First-principles data

Crystal	Symmetry	Case	Method	Remark	Result	experiment
Ba₂F₂BrI	P4mm, tetragonal	-	LDA	-	computed largest Eg near the Fermi energy 4.497 eV; computed energy of the lowest unoccupied state relative to the highest occupied state 4.497 eV	-
α-Ga₂O₃	R-3c, rhombohedral	hafnium incorporated on the gallium sublattice, 3.57% Hf	vdW-DF-C09	-	computed largest Eg near the Fermi energy 2.610 eV; computed energy of the lowest unoccupied state relative to the highest occupied state 0.000 eV	undoped Ga2O3 (α, corundum, R-3c): band gap 5.1 eV
In₃Ga₃Al₂P₈	Pmm2, orthorhombic	neutral aluminum antisite on the indium site (site 2 of 2), 64-atom cell	RS-DDH	-	computed largest Eg near the Fermi energy 2.098 eV; computed energy of the lowest unoccupied state relative to the highest occupied state 2.098 eV	-
Ba₂SrPbSe₄	P2/m, monoclinic	neutral strontium antisite on the barium site (site 1 of 2), 32-atom cell	RS-DDH	-	computed largest Eg near the Fermi energy 3.113 eV; computed energy of the lowest unoccupied state relative to the highest occupied state 3.113 eV	-
CsLiHgTe₂	I-4m2, tetragonal	antimony incorporated on the mercury sublattice, 1 in 5	HSE06	-	computed largest Eg near the Fermi energy 0.752 eV; computed energy of the lowest unoccupied state relative to the highest occupied state 0.274 eV; total magnetic moment per cell 1 μ_B; max. atomic spin moment ms 0.294 μ_B	-
Ba₂CuO₂F	R-3m, rhombohedral	neutral barium vacancy, 42-atom cell	HSE06	doubtful: the run may have ended in a false, metastable or unconverged electronic or spin state	computed largest Eg near the Fermi energy 2.110 eV; max. atomic spin moment ms 0.348 μ_B	-
SrV₃O₇	Pmmn, orthorhombic	gold incorporated on the vanadium sublattice (10-fold site), 16.7% Au	HSE06	-	computed largest Eg near the Fermi energy 2.442 eV; computed energy of the lowest unoccupied state relative to the highest occupied state 2.442 eV; total magnetic moment per cell 4 μ_B; max. atomic spin moment ms 0.773 μ_B	-
K₂S₂O₅	P2₁/m, monoclinic	neutral oxygen vacancy (site 1 of 3), 36-atom cell	LDA	-	computed largest Eg near the Fermi energy 2.421 eV; computed energy of the lowest unoccupied state relative to the highest occupied state 2.421 eV	-
GeSi₂	I4₁/amd, tetragonal	-	RS-DDH	-	computed largest Eg near the Fermi energy 0.890 eV; computed energy of the lowest unoccupied state relative to the highest occupied state 0.890 eV	-
AgGeAsO₅	C2/c, monoclinic	-	DD-RSH-CAM	-	computed largest Eg near the Fermi energy 4.077 eV; computed energy of the lowest unoccupied state relative to the highest occupied state 4.077 eV	-
NaCaLaF₆	P3, trigonal	-	HSE06	-	computed largest Eg near the Fermi energy 9.563 eV; computed energy of the lowest unoccupied state relative to the highest occupied state 9.563 eV	-
MgPbSe₂	R3m, rhombohedral	bismuth incorporated on the magnesium sublattice, 1 in 7	v2-sregTM	-	computed largest Eg near the Fermi energy 0.551 eV; computed energy of the lowest unoccupied state relative to the highest occupied state 0.000 eV	-